Computed values

We ran r2SCAN+rVV10 on In₃HfI₇ [Cm, #8] and found that its principal EFG component Vzz at the Hf site is 1.36 ×10²¹ V/m², its ηQ(Hf) is 0.05, its modulus of the hafnium nuclear quadrupole coupling e²Qq/h is 111 MHz and its highest-frequency Hf NQR line is 23.8 MHz. When La₂ZnO₄ [Pnma, #62] is calculated with r2SCAN, the E(VB) − E(VB−1) is 0.00 eV.